DFT results

Crystal  Space group  System  Theory  Remark  Result
ordered Ge₂.₅Si₀.₅N₄  Pm, monoclinic  +1% uniaxial strain along [010]  MACE-MPA-0 (machine-learned potential)  -  energy relative to the unstrained cell 1.181 meV/atom; uniaxial stress, positive in tension 3.072 GPa
SnZnCu₂S₄  I4̄2m, tetragonal  +1.6% uniaxial strain along [001]  r²SCAN  -  energy relative to the unstrained cell 0.844 meV/atom; uniaxial stress, positive in tension 0.909 GPa
4H-SiC  -  +1.6% uniaxial strain along [1-100]  Vashishta (force field)  -  energy relative to the unstrained cell 2.676 meV/atom; uniaxial stress, positive in tension 5.125 GPa
wurtzite MgTe  P6₃mc, hexagonal  +2.4% biaxial strain in the (0001) plane  GGA-PBEsol  -  energy relative to the unstrained cell 6.749 meV/atom; mean in-plane stress, positive in tension 1.333 GPa
tetragonal CsO₂  -  +2% biaxial strain in the (001) plane  SevenNet-l3i5 (machine-learned potential)  -  energy relative to the unstrained cell 2.464 meV/atom; mean in-plane stress, positive in tension 0.757 GPa
NaCl-type SnSe  -  +1.6% biaxial strain in the (001) plane  GGA-PBEsol  -  energy relative to the unstrained cell 5.700 meV/atom; mean in-plane stress, positive in tension 2.266 GPa
ZrGeO4  I41/a  +2.25% uniaxial strain along [001], other dimensions held  SevenNet-l3i5 (machine-learned potential)  -  energy relative to the unstrained cell 4.468 meV/atom; uniaxial stress, positive in tension 5.642 GPa
wurtzite AlN  P63mc  +2.4% biaxial strain in the (11-20) plane  PBE+D3(BJ)  -  energy relative to the unstrained cell 14.34 meV/atom; mean in-plane stress, positive in tension 9.491 GPa
IrRuGeSi  P4mm, tetragonal  +0.5% biaxial strain in the (001) plane  SevenNet-l3i5 (machine-learned potential)  -  energy relative to the unstrained cell 0.521 meV/atom; mean in-plane stress, positive in tension 1.220 GPa
ordered Ga₀.₅In₁.₅O₃  Cm, monoclinic  +1.6% biaxial strain in the (001) plane  PET-OMAD-S (machine-learned potential)  -  energy relative to the unstrained cell 2.682 meV/atom; mean in-plane stress, positive in tension 1.950 GPa
HfSiO₄  P6̄m2, hexagonal  +2% biaxial strain in the (10-10) plane  WC  -  energy relative to the unstrained cell 6.424 meV/atom; mean in-plane stress, positive in tension 2.310 GPa
cubic BP  -  -1% uniaxial strain along [111]  GGA-PBEsol  -  energy relative to the unstrained cell 1.521 meV/atom; uniaxial stress, positive in tension -4.195 GPa
HfGeSi₂O₈  Pmmm, orthorhombic  +3.6% uniaxial strain along [100], other dimensions held  PET-OMAD-S (machine-learned potential)  -  energy relative to the unstrained cell 18.52 meV/atom; uniaxial stress, positive in tension 16.73 GPa
ordered W₀.₅Mo₀.₅Se₁.₇₅Te₀.₂₅  Cm, monoclinic  +0.75% biaxial strain in the (100) plane  GFN1-xTB (tight binding)  doubtful: it relaxed to a cell whose proportions differ from the given one's by over 8%  energy relative to the unstrained cell 1.080 meV/atom; mean in-plane stress, positive in tension 1.196 GPa
Si₃GeSn₂  Imm2, orthorhombic  +0.5% biaxial strain in the (001) plane  GFN1-xTB (tight binding)  -  energy relative to the unstrained cell 0.333 meV/atom; mean in-plane stress, positive in tension 0.414 GPa
ScPb2TaO6  Amm2  -1% uniaxial strain along [001]  GGA-PBEsol  -  energy relative to the unstrained cell 0.604 meV/atom; uniaxial stress, positive in tension -1.468 GPa
Si₃CGe₂  Imm2, orthorhombic  +4.5% biaxial strain in the (001) plane, other dimensions held  SevenNet-l3i5 (machine-learned potential)  doubtful: it relaxed to a cell whose proportions differ from the given one's by over 8%  energy relative to the unstrained cell 38.96 meV/atom; mean in-plane stress, positive in tension 7.072 GPa
Cd6HgTe7  R3m  -3% uniaxial strain along [0001]  PET-OMat-S (machine-learned potential)  -  energy relative to the unstrained cell 4.773 meV/atom; uniaxial stress, positive in tension -1.414 GPa
ordered Cd₀.₅Zn₀.₅S₀.₅Se₀.₅  P3m1, trigonal  -0.75% biaxial strain in the (0001) plane  PBEsol+D3(BJ)+U  -  energy relative to the unstrained cell 1.039 meV/atom; mean in-plane stress, positive in tension -0.803 GPa
Cu₂SrO₂  I4₁/amd, tetragonal  +2% biaxial strain in the (001) plane  DFT-LDA  -  energy relative to the unstrained cell 3.756 meV/atom; mean in-plane stress, positive in tension 2.116 GPa
zinc blende ZnS  -  +1% biaxial strain in the (001) plane  DFT-LDA  -  energy relative to the unstrained cell 1.015 meV/atom; mean in-plane stress, positive in tension 0.973 GPa
FeCo  P6̄m2, hexagonal  -0.5% biaxial strain in the (0001) plane  SevenNet-l3i5 (machine-learned potential)  -  energy relative to the unstrained cell 0.800 meV/atom; mean in-plane stress, positive in tension -2.422 GPa
Ta2Nb3N5  P-6m2  +2.4% biaxial strain in the (0001) plane  GGA-PBEsol  -  energy relative to the unstrained cell 28.51 meV/atom; mean in-plane stress, positive in tension 17.32 GPa
FeTiO₄  C222, orthorhombic  -1.5% uniaxial strain along [110]  PET-OMat-S (machine-learned potential)  -  energy relative to the unstrained cell 1.062 meV/atom; uniaxial stress, positive in tension -1.912 GPa